Calculated properties

[rev-vdW-DF2//r2SCAN+rVV10] amorphous SiO₂ film surface with an areal OH density of 4.1/nm², reaction O-[C5H13O2Si]* + HfCp2Me2 → O-Hf(C5H5)2Me* + [C5H13O2Si]Me (HfCp2Me2 = bis(cyclopentadienyl)dimethylhafnium) at a full inhibitor layer of trimethoxy(propyl)silane (bound by Si(nPr)(OMe)3 + H* → SiC5H13O2* + CH4O; 2.8 per nm²), 1.45 nm² cell (remark: not checked against measurements; from a constrained structure, not a true saddle; one patch of a glass that a learned potential made; the slab has a lower form): transition-state energy referenced to the reactants at infinite separation = 2.79 eV, ΔE‡ (from the adsorbed state) = 3.35 eV
[rev-vdW-DF2 on r2SCAN+rVV10 geometries] amorphous-phase Al₂O₃, reaction Al-O + H2S → Al-SH + H-O of one molecule with one Al-O bond, mean over 2 typical bonds (remark: barely checked against measurements; a learned potential made the glass; probably about 0.2 eV too low, to judge by coupled cluster on molecules; the search is unsure in glasses with a metal; many such bonds gave no path; the molecule may have easier ways to react; at some sites the attacked bond doesn't fully break; at some sites it includes a lasting rearrangement of the glass): energy of the transition state with respect to the separated reactants (free molecule and glass) = 4.39 eV